Simulation summary

methylated a-SiO₂ (SiOCH model) with 2.8 Si-CH₃ and 1.4 OH per nm², reaction C-H* + RuO4 → C-(RuO4·H)*, 1.45 nm² periodic slab model by r2SCAN+rVV10 (remark: one patch of a glass that a learned potential made; the slab may have a lower form) -> dTS(H–O) of the bond formed in the reaction 1.12 Å, dTS(O–C) of the bond formed in the reaction 2.27 Å, C–H separation at the saddle point for the bond that breaks 1.49 Å, lower limit of the transition-state imaginary frequency 512 cm-1, ZPE contribution to the energy of the transition state measured from the separated reactants -0.08 eV
amorphous Al₂O₃ with 7.2 OH/nm², reaction OctSH → C8H17S* + H* (by S-H scission; OctSH = 1-octanethiol), 2.22 nm² periodic slab model by r2SCAN+rVV10 (remark: one patch of a glass that a learned potential made; the slab has a lower form) -> dTS(H–O) of the bond formed in the reaction 1.20 Å, dTS(S–Al) of the bond formed in the reaction 2.39 Å, S–H separation at the saddle point for the bond that breaks 1.66 Å, lower limit of the transition-state imaginary frequency 686 cm-1